Calculated properties

At the PBE level, the (010) surface of beta-PtI2 (P21/c) (12.8 Å film) shows an ionization energy of 5.44 eV.

According to PBEsol, the B19 MoPt (100) surface (6.8 Å thick layer) (remark: doubtful: it includes the strain energy of another functional's geometry) has a surface energy of 2.86 J/m².